First-principles data

Compound, Symmetry, Method, Result
Ti6SnN3, #36, r2SCAN meta-GGA, formation energy -1.29 eV/atom
Cmce BaB2Se6(001) on I41/a SrAu2O4(110), -, r2SCAN+rVV10, work of separation 0.963 J/m²; shortest distance across 1.88 Å; interface dipole -0.971 eV
Re(0001) on Ta-terminated TaN(10−12) (tungsten carbide type), -, r2SCAN+rVV10, work of separation 4.54 J/m²; work of adhesion (at most twice the metal's surface energy) 4.54 J/m²; contact angle 65.4 degrees; spacing 1.94 Å
Ta8Ni7B6, #148, r2SCAN meta-GGA, density 12.53 g/cm³; cohesive energy 6.66 eV/atom; states at Fermi level 0.59 per eV per atom